Simulation summary

LAK on r2SCAN geometries run on ZnSe (F-43m) with a substitutional arsenic concentration of 1.4×10²¹ cm⁻³ (6.25% of the selenium sublattice), neutral dopants on a regular lattice, r2SCAN cell of the dopant-free crystal, SOC off (remark: not checked against measurements) finished: energy shift upon doping of the lowest component of the split valence band maximum = -0.454 eV, spectral weight carried by the lowest component of the split valence band maximum = 19 %, energy of the second-lowest VBM-derived level in the doped crystal relative to the undoped VBM = 0.307 eV, spectral weight carried by the second-lowest component of the split valence band maximum = 79 %
RPBE//rev-vdW-DF2 run on reaction Cu(hfac)(vtms)* → Cu(CF3C(O)CC(CF3)O)(vtms)* + H* on Al-terminated θ-CuAl2(001) precovered with 5.5 C2H5 per nm², 1.83 nm² cell, hfac: hexafluoroacetylacetonate, vtms: vinyltrimethylsilane, SiC5H12 (remark: the surface itself rearranges; it may split as it lands; the layer rearranges into a higher form than its reference, and a lower one may exist; the reactant is unbound in this method, so this means little) finished: forward activation barrier from the adsorbed reactant = 6.18 eV